Simulation summary

monoclinic Mg2Cd4Se5Te in Cm
functional: PBEsol
formation energy from the elements: -0.7 eV atom⁻¹

monoclinic Co2Ni3Al5 in C2/m
functional: PBEsol
formation energy from the elements: -0.6 eV atom⁻¹

Nb3W4Mo in P4mm
functional: HSE06
remark: doubtful: it includes the strain energy of another functional's geometry
formation energy from the elements: 0.0 eV atom⁻¹

Ca5RhPd4 in P4/mmm
functional: r2SCAN+rVV10
formation energy from the elements: -0.6 eV atom⁻¹